DFT results

1. MnPd6Ge (P4/mmm, #123): DFT-r2SCAN plasma frequency 4.27 eV, rms Fermi velocity 3.93 ×10⁵ m/s, resistivity times mean free path 12.5 ×10⁻¹⁶ Ω m², lowest plasma frequency 4.11 eV, highest plasma frequency 4.57 eV, resistivity times mean free path along best axis 10.6 ×10⁻¹⁶ Ω m²
2. Mg5Pd2 (P63/mmc, #194): DFT-r2SCAN plasma frequency 4.92 eV, rms Fermi velocity 6.73 ×10⁵ m/s, resistivity times mean free path 14.7 ×10⁻¹⁶ Ω m², lowest plasma frequency 4.36 eV, highest plasma frequency 5.89 eV, resistivity times mean free path along best axis 11.1 ×10⁻¹⁶ Ω m²
3. MgCuAl (Fmmm, #69): DFT-r2SCAN plasma frequency 6.63 eV, rms Fermi velocity 10.3 ×10⁵ m/s, resistivity times mean free path 11.9 ×10⁻¹⁶ Ω m², lowest plasma frequency 5.54 eV, highest plasma frequency 7.18 eV, resistivity times mean free path along best axis 9.99 ×10⁻¹⁶ Ω m²
4. C36 TiCo2 (P63/mmc): DFT-r2SCAN plasma frequency 2.61 eV, rms Fermi velocity 1.84 ×10⁵ m/s, resistivity times mean free path 16.0 ×10⁻¹⁶ Ω m², lowest plasma frequency 2.33 eV, highest plasma frequency 2.73 eV, resistivity times mean free path along best axis 14.9 ×10⁻¹⁶ Ω m²